Experimentally, Cs2PoBr6 (Fm-3m) has a density of 4.75 g/cm³ (face-centered cubic). r2SCAN+rVV10 gives Cs$_2$PoBr$_6$ [Fm-3m] a density ρ of 4.82 g/cm3, a decomposition energy (negative if stable) of -129 meV/atom and a cohesive energy of 2.76 eV/atom.